## free-standing (011) slab of monoclinic (P21/c) HfO₂ with 8 cation layers, with 3 H2O taken up on each face per 37 Å² cell
r2SCAN+rVV10 results
remark: not checked against measurements
mean cation q_Bader (cation layer 1 from the surface, two-face average): 2.68 e
mean cation q_Bader (cation layer 2 from the surface, two-face average): 2.65 e
mean cation q_Bader (cation layer 3 from the surface, two-face average): 2.65 e
mean cation q_Bader (cation layer 4 from the surface, two-face average): 2.65 e

## H interstitial near the Al₂O₃/GaN(0001) interface, 1.3 Å into the GaN from interface 1, the Ga face, (0001), of GaN against Al2O3, bonded to 1 N at charge +1, bonded to 1 Ga at charge -1
HSE06 hybrid DFT results
remark: one site in one model; the H stays a proton, with its electrons on the stack's own atoms
total spin magnetisation in charge state 0: 1 Bohr magnetons
shortest bond distance from the H atom, to a neighbouring N, charge state 0: 1.007 Å
intrinsic atomic orbital charge, H atom, q = 0: 0.27 e
Hirshfeld spin population of the most spin-polarized atom, Ga, charge state 0: 0.41 Bohr magnetons

## non-crystalline In-Ga oxide of metal composition In:Ga = 1:2, O atom (neighbours Ga at 1.81 Å (which has 5 O), Ga at 1.87 Å (5 O), In at 2.05 Å (7 O)), defect-free, quenched sample 1
HSE06 ΔSCF on r2SCAN geometries results
remark: not checked against measurements; a learned potential made the glass
ΔBE(O 1s) relative to the O mean in the defect-free film: -0.24 eV

## Nb₂SnC MAX phase (P6₃/mmc), (0001) top surface, current in that plane and perpendicular to [11-20], single crystal with fully diffuse surfaces
r2SCAN + a Boltzmann size-effect model results
remark: not checked against measurements; its bulk resistivity comes from a calculation that missed its lab check
film resistivity ρ at t = 5 nm, T = 295 K: 19.5 μΩ·cm
film resistivity ρ at t = 10 nm, T = 295 K: 16.8 μΩ·cm
film resistivity ρ at t = 20 nm, T = 295 K: 15.4 μΩ·cm

## Rh_6 supported on CH₃-passivated Si(111), every top-layer Si atom capped by a single CH₃, lowest form found, unreacted with the surface
r2SCAN+rVV10 results
remark: this method missed its lab check; may include a change of the surface itself; rests on an intact structure that is metastable against reacting with the surface
formation energy per metal atom (reference: bulk metal): 2.58 eV
Eb = (E_slab + n E_atom − E_cluster/slab)/n: 3.21 eV
splitting energy into 4-atom + 2-atom adsorbed clusters: 4.32 eV
splitting energy into 3-atom + 3-atom adsorbed clusters: 4.31 eV

## SiCl₄ surface species on a NbSi₂(101̄2) slab with silicon termination
rev-vdW-DF2 results
ΔZPE of adsorption: 0.02 eV
q_Bader(ads): -0.05 e
adsorbate-induced work function change, one adsorbate per 1.53 nm²: -0.09 eV
highest harmonic vibrational frequency of the adsorbate: 594 1/cm

## anatase TiO₂/ZrO₂ (100) superlattice, 1 and 1 cation planes in turn, stress-free, space group P21/m, the ideal anatase cell's axes
PBEsol on r2SCAN+rVV10 geometries results
remark: this method missed its lab check
ε∞ along a: 5.28
bb component of the electronic dielectric tensor: 5.48
high-frequency dielectric constant along c: 5.08

## amorphous mixed oxide of indium, gallium and zinc in the atomic proportions 4:1:1, O atom (bonded to 3 In; 3.60 Å from the defect) at an O vacancy (charge +2; the missing O was bonded to 3 In and 1 Zn; nearest metals In at 2.3 Å, In at 2.4 Å, In at 2.4 Å, Zn at 2.7 Å and Ga at 3.6 Å)
HSE06 on r2SCAN geometries results
remark: such values missed their lab check; a learned potential made the glass; includes a lasting rearrangement of the glass
¹⁷O quadrupole coupling constant (C_Q): 5.59 MHz